First-principles data

crystal & symmetry & case & method & remark & top zone-centre optical mode [cm^-1] \\
\hline
Ba1 Mg2 O3 & Immm & pressurized to 8 GPa & r²SCAN & without LO-TO splitting & 594 \\